PtTiSO₃ in Cm by DFT (r2SCAN) (remark: doubtful: the cell and its end members may not have kept one structure) -> formation energy referenced to the I41md phases of TiPtO₄ and TiPtS₄ 135.2 meV per atom
PtTiS₃O in Cm by DFT (PBEsol) (remark: doubtful: the cell and its end members may not have kept one structure) -> formation energy referenced to the I41md phases of TiPtO₄ and TiPtS₄ 54.90 meV per atom
Ti2Pt2S5O3 in Cm by HSEsol (remark: doubtful: it includes the strain energy of another functional's geometry) -> formation energy referenced to the I41md phases of TiPtO₄ and TiPtS₄ -10.04 meV per atom